Calculated properties

Q: What does r²SCAN-D4/SMD//B3LYP-D4 give for the aqueous cleavage of the Si-H bond of Si-H on the dimer of a nine-atom cage cut from Si(100) and capped with H (a cluster model of silicon) by acid hydrolysis with H3O⁺ (3 further explicit waters, etchant at 1 mol/L, direct path with no adduct) (remark: this method missed its lab check; probably too high, as the hydronium must stay beside the bond)?
A: The complexation free energy at 25 °C (reactant complex minus separated reactants) is 36.3 kJ mol⁻¹, the activation free energy ΔG‡ for Si–H scission with Si–O bond formation and H transfer at 25 °C (referenced to infinitely separated reactants) is 155.4 kJ mol⁻¹ and the Gibbs free energy change from the separated reactants to the product complex at 25 °C is -2.0 kJ mol⁻¹.

Task: estimate the PBE0-D3(BJ)/SMD//B3LYP-D4 result for the wet-etch step in which aqueous HF2⁻ with NH4⁺ cleaves the Ge-Ge bond of GeH(OH)2-GeH3 (cluster model of Ge) (explicit solvation by 3 extra waters, 1 molar etchant in preassociated form, associative channel) (remark: this method missed its lab check).
Answer: complexation free energy at 25 °C (reactant complex minus separated reactants) 14.1 kJ mol⁻¹, G_rel of the 1st TS (forming Ge–F bond, 25 °C, zero at separated reactants) 47.0 kJ mol⁻¹, G_rel of the 1st intermediate (adduct, T = 25 °C, referenced to separated reactants) 42.4 kJ mol⁻¹, free energy of the second transition state (Ge–Ge bond breaking) with respect to the isolated reactants at 25 °C 131.5 kJ mol⁻¹, second-intermediate free energy referenced to the free reactants (bond broken, entering group bonded to the centre, 25 °C) 118.2 kJ mol⁻¹ and G(TS3, H transfer) − G(isolated reactants) at 25 °C 118.5 kJ mol⁻¹

Task: estimate the PBE0-D3(BJ)/SMD//B3LYP-D4 result for the aqueous Ti(OH)3-OTi(OH)3 + F⁻ reaction (Ti–O cleavage, TiO2 cluster model) (2 additional explicit waters, etchant concentration 1 mol/L, via initial coordination of the entering group to the metal) (remark: this method missed its lab check; includes the metal's uptake of water; the metal may hold too few waters; forms with a further bridge, which can be much lower, were left out).
Answer: complexation free energy at 25 °C (reactant complex minus separated reactants) -17.3 kJ mol⁻¹, G_rel of the 1st TS (forming Ti–F bond, 25 °C, zero at separated reactants) 2.8 kJ mol⁻¹, Gibbs free energy of the intermediate (bond intact, new non-water ligand on the metal) relative to the separated reactants at 25 °C -27.6 kJ mol⁻¹, Gibbs free energy of TS2 (Ti–O bond cleavage) relative to the separated reactants at 25 °C 10.2 kJ mol⁻¹ and Gibbs free energy change from the separated reactants to the product complex at 25 °C -1.7 kJ mol⁻¹

Q: What does ωB97M-V/C-PCM//B3LYP-D4 give for the aqueous cleavage of the Si-O bond of Si(OH)F2-OSiH3 (a cluster model of SiO2) by acid hydrolysis with H3O⁺ (4 further explicit waters, etchant at 1 mol/L, associative path) (remark: this method missed its lab check; probably too high, as the hydronium must stay beside the bond)?
A: The complexation free energy at 25 °C (reactant complex minus separated reactants) is 26.7 kJ mol⁻¹, the G_rel of the 1st TS (forming Si–O bond, 25 °C, zero at separated reactants) is 58.6 kJ mol⁻¹, the G_rel of the 1st intermediate (adduct, T = 25 °C, referenced to separated reactants) is 47.2 kJ mol⁻¹, the relative Gibbs energy of the adduct INT2 (25 °C, separated reactants as zero) is 67.7 kJ mol⁻¹, the ΔG(separated reactants → adduct IM3) at 25 °C is 62.5 kJ mol⁻¹ and the Gibbs free energy of the fourth transition state (Si-O bond cleavage) relative to the separated reactants at 25 °C is 69.1 kJ mol⁻¹.

Task: estimate the PBE0-D3(BJ)/SMD//B3LYP-D4 result for aqueous-phase scission of the Si-N linkage of the cluster Si(NHSiH3)(NH2)2-NHSiH3 (model for Si3N4) by HO2⁻, keeping the anion's O-O bond unbroken (3 added explicit waters, c(etchant) = 1 mol/L, along the associative path) (remark: this method missed its lab check).
Answer: complexation free energy at 25 °C (reactant complex minus separated reactants) 15.1 kJ mol⁻¹, ΔG(INT) vs. separated reactants (adduct, 25 °C) 38.0 kJ mol⁻¹, Gibbs free energy ΔG at 25 °C of the second transition state, in which the Si–N bond breaks and H is transferred, referenced to infinitely separated reactants 50.3 kJ mol⁻¹ and Gibbs free energy change from the separated reactants to the product complex at 25 °C -16.6 kJ mol⁻¹

Q: What does ωB97M-V/SMD//B3LYP-D4 give for the aqueous cleavage of the Ge-O bond of Ge(OH)3-OGe(OH)3 (a cluster model of GeO2) by F⁻ (no further explicit waters, etchant at 1 mol/L, associative path) (remark: this method missed its lab check; with so few waters the separated reactants lie too high, so the etchant seems too reactive)?
A: The complexation free energy at 25 °C (reactant complex minus separated reactants) is -58.5 kJ mol⁻¹, the G_rel of the 1st TS (forming Ge–F bond, 25 °C, zero at separated reactants) is -55.6 kJ mol⁻¹, the ΔG(INT) vs. separated reactants (adduct, 25 °C) is -79.9 kJ mol⁻¹ and the Gibbs free energy change from the separated reactants to the product complex at 25 °C is -29.3 kJ mol⁻¹.

Task: estimate the DLPNO-CCSD(T)/CBS//B3LYP-D4 plus ωB97M-V/SMD solvation result for Ge–Si bond cleavage in GeH2F-SiH3 (a cluster model of SiGe) by OH⁻ in aqueous solution (3 added explicit waters, c(etchant) = 1 mol/L, along the associative path) (remark: this method missed its lab check).
Answer: complexation free energy at 25 °C (reactant complex minus separated reactants) 31.1 kJ mol⁻¹, G_rel of the 1st intermediate (adduct, T = 25 °C, referenced to separated reactants) -2.3 kJ mol⁻¹, second-intermediate free energy referenced to the free reactants (bond broken, entering group bonded to the centre, 25 °C) 78.5 kJ mol⁻¹, ΔG(INT3) vs. separated reactants (bond broken, new group on the center, 25 °C) 90.5 kJ mol⁻¹, G_rel of the 4th TS (H transfer, 25 °C, zero at separated reactants) 99.5 kJ mol⁻¹ and Gibbs free energy change from the separated reactants to the product complex at 25 °C -17.5 kJ mol⁻¹

Task: estimate the LC-ωPBE-D3(BJ)/SMD//B3LYP-D4 result for the aqueous cleavage of the Ga-As bond of Ga(OH)2(H2O)-AsH2 (a cluster model of GaAs) by H3PO4 (6 further explicit waters, etchant at 1 mol/L, a path on which the metal first binds the new group) (remark: this method missed its lab check; includes the metal's uptake of water; the metal may hold too few waters).
Answer: complexation free energy at 25 °C (reactant complex minus separated reactants) -20.3 kJ mol⁻¹, G_rel of the 1st TS (forming Ga–O bond, 25 °C, zero at separated reactants) 4.9 kJ mol⁻¹, relative free energy ΔG of IM1 at 25 °C (bond still intact, new ligand other than water at the metal centre, separated reactants taken as zero) -37.5 kJ mol⁻¹, Gibbs energy ΔG of transition state 2 (transfer of hydrogen) relative to the infinitely separated reactants at 25 °C 30.7 kJ mol⁻¹, free energy of intermediate 2, with the bond unbroken and a new non-aqua ligand on the metal centre, relative to the isolated reactants at 25 °C -9.9 kJ mol⁻¹ and Gibbs free energy change from the separated reactants to the product complex at 25 °C -24.7 kJ mol⁻¹